Compound	Symmetry	Case	Functional	Electronic density of states near the Fermi level (within about 0.4 eV) [states/eV per atom]
WB	C2/c	Cd substituting for W, 1 in 14	LDA	0.373
Ti$_{4}$HfN$_{5}$	I4/mmm, No. 139	-	LDA	0.422
TiZrTe$_{4}$	P2/m, No. 10	ruthenium-for-titanium substitution, substitution level 1/4	r2SCAN+rVV10+SOC	0.353
FeCaPN	P4/nmm, No. 129	-	r²SCAN	0.346